Compound; System; Method; Remark; Result
H-covered Si(001)-2×1; "reaction BCl3(g) + H* → BCl2* + HCl(g) (exchange with a surface group; the two bonds swap partners) at a surface Si atom, 2.36 nm² cell"; RPBE//r2SCAN+rVV10; not checked against measurements; "energy of adsorption before reaction, with negative values for bound states 0.20 eV; reaction energy after desorption of the gaseous product, relative to the separated reactants 0.83 eV; E_rxn with the gaseous product still adsorbed, relative to the separated reactants 1.02 eV; product desorption energy -0.19 eV"
a-SiO2 surface, OH coverage 4.1 nm⁻²; reaction O-H* + SiMe3(NMe2) → O-SiMe3* + HNMe2 (first ligand exchange), 1.45 nm² supercell; HSE06-D3(BJ)//r2SCAN+rVV10; "not checked against measurements; one patch of a glass that a learned potential made"; "energy of adsorption before reaction, with negative values for bound states -1.05 eV; reaction energy after desorption of the gaseous product, relative to the separated reactants -1.01 eV; energy change from the separated reactants to the separated products, at the energetically preferred site found -1.11 eV; E_rxn with the gaseous product still adsorbed, relative to the separated reactants -1.56 eV; product desorption energy 0.54 eV"
otherwise H-saturated Si(001)(2×1); "reaction SiH4(g) → SiH3* + H* (dissociative adsorption; SiH3 goes to the Ge atom and H to the Si atom) at the two atoms of one dimer (bare Si and bare Ge), 2.36 nm² supercell"; HSE06-D3(BJ)//r2SCAN+rVV10; not checked against measurements; "energy of adsorption before reaction, with negative values for bound states -0.45 eV; energy change on going from the separated reactants to the product -2.22 eV"
hydrogen-passivated germanium (110) surface outside the reaction site; reaction H2O(g) → OH* + H* (dissociative adsorption) at two bonded surface atoms (bare Ge and bare Ge), 1.36 nm² supercell; RPBE//r2SCAN+rVV10; not checked against measurements; "energy of adsorption before reaction, with negative values for bound states -0.21 eV; energy change on going from the separated reactants to the product -0.73 eV"
(0001) surface of β-Si3N4 terminated by NH2 (6.0 nm⁻²) and NH (6.0 nm⁻²); etch step (*N)2(*NH)Si(OH) + HF(g) → (*N)2SiF(OH)···*NH2 (HF adding across the Si-N back bond (to *NH)), cell area 1.50 nm²; HSE06-D3(BJ)//r2SCAN+rVV10 with a ωB97M-V cluster correction; not checked against measurements; "energy change on adsorption of the intact reactant (negative if bound) -0.65 eV; E_rxn (product minus isolated reactants) 0.47 eV"